Computed values

| formula | space group | system | method | remark | result |
|---|---|---|---|---|---|
| 4H-silicon carbide | P6₃mc | vanadium on the Si site paired with Cl on the C site, 4H polytype, charge 0, spin 1, on the quasi-cubic site of C and the quasi-cubic site of Si, about Cs symmetry, nucleus: V with 4 C at 1.98 to 2.46 Å and 1 Cl at 2.35 Å, part of the defect and with the most spin | PBEsol on HSE06 geometries | - | net spin on the atom (in its Voronoi cell) 1.604 electrons |
| HZO | Pc | vacancy-Ga pair (V(O)–Ga(Hf)), polar orthorhombic phase, Hf and Zr in alternate (001) planes, charge -2, spin 1/2, on the O site with 2 Hf and 1 Zr at a mean 2.11 Å, about C1 symmetry, nucleus: Zr with 7 O at 2.05 to 2.30 Å, with the most spin | r2SCAN on HSE06 geometries | - | net spin on the atom (in its Voronoi cell) 0.252 electrons |
| diamond (carbon) | - | Li on a lattice site, charge 0, spin 3/2, about C3v symmetry, nucleus: C with 4 C at 1.53 to 1.55 Å, 2.33 Å from the atom with the most spin, mean of 3 alike | r2SCAN on HSE06 geometries | - | net spin on the atom (in its Voronoi cell) 0.046 electrons |
| monoclinic HfO2 | P21/c | N on O's site next to Zr on Hf's site, charge 0, spin 1/2, on the O site with 3 Hf at a mean 2.08 Å, about C1 symmetry, nucleus: Hf with 6 O at 2.04 to 2.23 Å and 1 N at 2.10 Å, 2.1 Å from the atom with the most spin | HSE | this charge is never the stable one | net spin on the atom (in its Voronoi cell) -0.002 electrons; net s spin on the atom (in its PAW sphere) -0.001 electrons; net d spin on the atom (in its PAW sphere) -0.005 electrons |
| C-type yttria | - | N-Ge pair (N(O)–Ge(Y)), charge +1, spin 1/2, on the Y site with 6 O at a mean 2.28 Å, about C1 symmetry, nucleus: Y with 5 O at 2.18 to 2.34 Å and 1 N at 2.61 Å, 2.61 Å from the atom with the most spin | r2SCAN on HSE06 geometries | - | net spin on the atom (in its Voronoi cell) 0.011 electrons |
| monoclinic zirconium dioxide | - | La-Cl pair (La(Zr)–Cl(O)), charge -1, spin 1/2, on the O site with 3 Zr at a mean 2.09 Å, about C1 symmetry, nucleus: Cl with 2 Zr at 2.46 to 2.49 Å, 2 O at 2.60 to 2.67 Å and 1 La at 2.78 Å, part of the defect, 2.49 Å from the atom with the most spin | PBEsol on HSE06 geometries | - | net spin on the atom (in its Voronoi cell) 0.013 electrons |
| zinc-blende SiGe | F-43m | P on Ge's site next to interstitial O, an ordered alloy, charge 0, spin 1/2, about Cs symmetry, nucleus: Si with 4 Ge at 2.40 to 2.41 Å, 5.98 Å from the atom with the most spin, mean of 2 alike | HSE | this charge is never the stable one; probably depends on the cell's size; sensitive to the k-mesh | net spin on the atom (in its Voronoi cell) 0.019 electrons; net s spin on the atom (in its PAW sphere) 0.003 electrons; net p spin on the atom (in its PAW sphere) 0.002 electrons; net d spin on the atom (in its PAW sphere) 0.001 electrons |
| low quartz (silicon dioxide) | - | Zr-Zr pair (Zr(Si)–Zr(Si)), charge -1, spin 1/2, about C1 symmetry, nucleus: O with 2 Zr at 1.93 to 1.98 Å, 1.98 Å from the atom with the most spin | r2SCAN on HSE06 geometries | a lower, rearranged state exists | net spin on the atom (in its Voronoi cell) 0.079 electrons |
| beta-Ga2O3 | C2/m | interstitial C, charge +1, spin 1/2, about C1 symmetry, nucleus: Ga with 3 O at 1.82 to 1.86 Å and 1 C at 1.89 Å, 1.89 Å from the atom with the most spin | r2SCAN on HSE06 geometries | this charge is never the stable one | net spin on the atom (in its Voronoi cell) 0.015 electrons |
| zinc-blende gallium(III) arsenide | F-43m | Ga-As pair (Ga(As)–As(Ga)), charge +1, spin 1/2, about Cs symmetry, nucleus: Ga with 3 As at 2.43 to 2.48 Å and 1 Ga at 2.49 Å, 2.49 Å from the atom with the most spin, mean of 2 alike | HSE | probably depends on the cell's size; sensitive to the k-mesh | net spin on the atom (in its Voronoi cell) 0.124 electrons; net s spin on the atom (in its PAW sphere) 0.015 electrons; net p spin on the atom (in its PAW sphere) 0.095 electrons; net d spin on the atom (in its PAW sphere) 0.009 electrons |
| rutile GeO2 | P42/mnm | Pt on Ge's site, charge +1, spin 1/2, about D2h symmetry, nucleus: Ge with 6 O at 1.85 to 1.92 Å, 2.94 Å from the atom with the most spin, mean of 2 alike | PBEsol on HSE06 geometries | - | net spin on the atom (in its Voronoi cell) -0.001 electrons |
| diamond cubic silicon | Fd-3m | O-Te pair (Oᵢ–Te(Si)), charge +1, spin 1/2, about Cs symmetry, nucleus: Si with 4 Si at 2.35 to 2.36 Å, 5.78 Å from the atom with the most spin, mean of 2 alike | HSE | probably depends on the cell's size | net spin on the atom (in its Voronoi cell) 0.006 electrons; net s spin on the atom (in its PAW sphere) 0.002 electrons; net p spin on the atom (in its PAW sphere) 0.001 electrons |
| rutile titania | P4₂/mnm | H-Al pair (Hᵢ–Al(Ti)), charge +1, spin 1/2, about C1 symmetry, nucleus: O with 3 Ti at 1.90 to 2.12 Å, 2.73 Å from the atom with the most spin | r2SCAN on HSE06 geometries | - | net spin on the atom (in its Voronoi cell) 0.036 electrons |
| zinc-blende indium(III) phosphide | - | H-Si pair (Hᵢ–Si(In)), charge +1, spin 1/2, about C3v symmetry, nucleus: P with 1 H at 1.58 Å and 3 In at 2.55 Å, with the most spin | HSE | this charge is never the stable one | net spin on the atom (in its Voronoi cell) 0.303 electrons; net s spin on the atom (in its PAW sphere) 0.020 electrons; net p spin on the atom (in its PAW sphere) 0.197 electrons; net d spin on the atom (in its PAW sphere) -0.002 electrons |
| tetragonal rutile stannic oxide | - | Cd on the Sn site, charge 0, spin 1, about D2h symmetry, nucleus: Sn with 6 O at 2.04 to 2.07 Å, 2.04 Å from the atom with the most spin, mean of 2 alike | HSE | - | net spin on the atom (in its Voronoi cell) -0.005 electrons; net s spin on the atom (in its PAW sphere) -0.007 electrons; net p spin on the atom (in its PAW sphere) -0.004 electrons; net d spin on the atom (in its PAW sphere) 0.004 electrons; net f spin on the atom (in its PAW sphere) 0.001 electrons |
| MgO | Fm-3m | Al on Mg's site next to Ti on Mg's site, charge 0, spin 3/2, about C2v symmetry, nucleus: Ti with 6 O at 2.23 to 2.24 Å, part of the defect and with the most spin | HSE | - | net spin on the atom (in its Voronoi cell) 2.216 electrons; net s spin on the atom (in its PAW sphere) 0.017 electrons; net p spin on the atom (in its PAW sphere) 0.013 electrons; net d spin on the atom (in its PAW sphere) 2.020 electrons |
| zinc-blende GaP | F-43m | Au on Ga's site, charge -1, spin 1/2, about Cs symmetry, nucleus: P with 4 Ga at 2.35 to 2.37 Å, 3.84 Å from the atom with the most spin | DD-PBE0 on HSE06 geometries | - | net spin on the atom (in its Voronoi cell) 0.018 electrons |
| hexagonal lanthana | - | Ni on the La site, charge +1, spin 2, about Cs symmetry, nucleus: La with 7 O at 2.32 to 2.68 Å, 5.97 Å from the atom with the most spin | r2SCAN on HSE06 geometries | a lower, rearranged state exists | net spin on the atom (in its Voronoi cell) 0.011 electrons |
| β-Si3N4 | P63/m | C on Si's site next to Hf on Si's site, charge -3, spin 1/2, about C1 symmetry, nucleus: Si with 4 N at 1.69 to 1.75 Å, 4.06 Å from the atom with the most spin | PBEsol on HSE06 geometries | - | net spin on the atom (in its Voronoi cell) 0.009 electrons |
| diamond-cubic germanium | Fd-3m | Cr on a lattice site, at the measured lattice, charge 0, spin 1, about Td symmetry, nucleus: Cr with 4 Ge at 2.47 to 2.48 Å, part of the defect and with the most spin | HSE | may be spin-contaminated | net spin on the atom (in its Voronoi cell) 3.574 electrons; net s spin on the atom (in its PAW sphere) 0.048 electrons; net p spin on the atom (in its PAW sphere) -0.033 electrons; net d spin on the atom (in its PAW sphere) 3.391 electrons |
| α-aluminum oxide | R-3c | Rh on the Al site, charge +1, spin 1/2, about C1 symmetry, nucleus: Rh with 6 O at 1.94 to 1.98 Å, part of the defect and with the most spin | DD-PBE0 on HSE06 geometries | - | net spin on the atom (in its Voronoi cell) 0.761 electrons |
| wurtzite aluminum nitride | P6₃mc | vacancy-Zn pair (V(N)–Zn(Al)), charge -1, spin 1/2, about Cs symmetry, nucleus: Al with 3 N at 1.88 to 1.91 Å, with the most spin | HSE | - | net spin on the atom (in its Voronoi cell) 0.196 electrons; net s spin on the atom (in its PAW sphere) 0.032 electrons; net p spin on the atom (in its PAW sphere) 0.046 electrons; net d spin on the atom (in its PAW sphere) 0.005 electrons |
| hexagonal gallium(III) nitride | - | P-F pair (P(N)–F(N)), charge +1, spin 1/2, about C1 symmetry, nucleus: F with 3 Ga at 1.99 to 2.29 Å, part of the defect, 2.53 Å from the atom with the most spin | HSE | this charge is never the stable one | net spin on the atom (in its Voronoi cell) 0.107 electrons; net s spin on the atom (in its PAW sphere) 0.011 electrons; net p spin on the atom (in its PAW sphere) 0.041 electrons |
| zircon-type hafnium orthosilicate | - | Fe on the Hf site, charge -2, spin 2, about D2d symmetry, nucleus: Fe with 8 O at 2.16 to 2.39 Å, part of the defect and with the most spin | PBEsol on HSE06 geometries | - | net spin on the atom (in its Voronoi cell) 3.656 electrons |
| orthorhombic disilicon dinitride oxide | Cmc2₁ | Sc on the Si site, charge 0, spin 1/2, about C1 symmetry, nucleus: Si with 1 O at 1.61 Å and 3 N at 1.71 to 1.75 Å, 1.75 Å from the atom with the most spin | DD-PBE0 on HSE06 geometries | - | net spin on the atom (in its Voronoi cell) -0.003 electrons |